First-principles data

[transition-state theory on optB88-vdW//r2SCAN+rVV10] clean Mo(110), reaction MoCl5 → MoCl4* + Cl* at a full inhibitor layer of benzotriazole (bound by benzotriazole → C6H5N3*; 2.0 per nm²), 1.54 nm² cell, gas at 10 Pa (remark: not checked against measurements; an upper limit; the inhibitors move aside, over an unknown barrier; with estimated vibrations): log10 of the reaction probability per collision (400 °C) = 0.0